Task: estimate the HSE06 ΔSCF on r2SCAN+rVV10 geometries result for a surface Hf atom (bonded to 5 O; 0.9 Å below the surface's top heavy atom; one of 4 alike) of clean monoclinic HfO₂(001) slab (remark: its lab check passed, but had no case like this; the surface is metastable, as it has a lower form; less sure for a transition metal in a compound).
Answer: ΔBE(Hf 4f7/2) vs. the substrate peak 0.05 eV